- Ti2Mo5Co in Pmmm, +1% uniaxial strain along [100]: HSE06 magnetic moment per atom 0.15 μB/atom